DFT results

With rev-vdW-DF2, we obtain for Ni4RhTa (F-43m) a formation enthalpy of -0.30 eV atom⁻¹.